With r2SCAN+rVV10//rev-vdW-DF2, we obtain for HN(CH₃)₂* on Mo(111) (remark: the same calculation in rev-vdW-DF2 missed its lab check on binding energies) a harmonic-oscillator adsorption free energy at 10 Pa, 200 °C of -0.22 eV, a harmonic-oscillator adsorption free energy at 10 Pa, 300 °C of 0.02 eV and a harmonic-oscillator adsorption free energy at 10 Pa, 400 °C of 0.26 eV.
With r2SCAN+rVV10//rev-vdW-DF2, we obtain for Al/Sc-terminated Al₃Sc(111) with adsorbed cyclo-CH₂CH₂CH₂CH₂CH₂ (remark: the same calculation in rev-vdW-DF2 missed its lab check on binding energies) a harmonic-oscillator adsorption free energy at 10 Pa, 200 °C of 0.71 eV, a harmonic-oscillator adsorption free energy at 10 Pa, 300 °C of 0.95 eV and a harmonic-oscillator adsorption free energy at 10 Pa, 400 °C of 1.18 eV.
With RPBE//rev-vdW-DF2, we obtain for CH₂CHCCH* on Ru(10-15) (remark: the same calculation in rev-vdW-DF2 missed its lab check on binding energies) a harmonic-oscillator adsorption free energy at 10 Pa, 200 °C of -1.39 eV, a harmonic-oscillator adsorption free energy at 10 Pa, 300 °C of -1.09 eV and a harmonic-oscillator adsorption free energy at 10 Pa, 400 °C of -0.79 eV.
Calculations on CO adsorbed on Si-terminated tetragonal MoSi2(112) with rev-vdW-DF2 (remark: this method missed its lab check on binding energies) yield a harmonic-oscillator adsorption free energy at 10 Pa, 200 °C of 0.41 eV, a harmonic-oscillator adsorption free energy at 10 Pa, 300 °C of 0.64 eV and a harmonic-oscillator adsorption free energy at 10 Pa, 400 °C of 0.87 eV.